Ag2CdSiTe4 [I-42m]
functional: DFT-r2SCAN
K_0: 45 GPa

perovskite BiInO3 [Pna2_1]
functional: r2SCAN+rVV10
shear modulus of elasticity: 50 GPa
E: 131 GPa

Mn2Pt5Ga [Pbam], (010) face
functional: DFT-r2SCAN
work function φ: 4.9 eV

Fe2Al3 [I4/mmm]
functional: DFT-r2SCAN
shear modulus of elasticity: 101 GPa
E: 239 GPa

rock-salt ScS [Fm-3m]
functional: r2SCAN+rVV10
K_0: 110 GPa

BaZr(BO3)2 [R-3c]
functional: G0W0 with spin-orbit coupling
computed band-gap energy: 7.3 eV

ScTi5N6 [C2/m], (10-1) face
functional: DFT-r2SCAN
work function φ: 2.6 eV

Ba2ScSbO6 [Fm-3m], (100) surface
functional: DFT-r2SCAN
surface energy: 1.2 J m-2